| crystal | space group | functional | plasma frequency anisotropy (ωp,max − ωp,min) [eV] |
|---|---|---|---|
| Ti7C3O5 | No. 156 | r2SCAN+rVV10 | 4.08 |
| Y7Ru2Rh4Cl2 | No. 139 | r2SCAN+rVV10 | 3.78 |
| PtCu2Au7AlO2 | No. 156 | r2SCAN+rVV10 | 6.67 |
| Hf2BCl2 | No. 166 | r2SCAN+rVV10 | 3.10 |
| Zr2PCl2 | No. 166 | r2SCAN+rVV10 | 1.96 |
| Ca2PdH4 | No. 139 | r2SCAN+rVV10 | 1.88 |
| BaOsN | No. 123 | r2SCAN+D3 | 5.58 |
| Ta2BBr2 | No. 164 | r2SCAN+rVV10 | 4.25 |
| Sr2Ni5Ge3 | No. 166 | derived from a sum over the Fermi surface (r2SCAN on LDA's structure, without spin-orbit coupling) | 5.49 |
| Li7F | No. 166 | r2SCAN+rVV10 | 6.43 |
| KTa2S4 | No. 25 | r2SCAN+rVV10 | 2.67 |
| Sr2Ag2Te | P-3m1 | r2SCAN+rVV10 | 3.92 |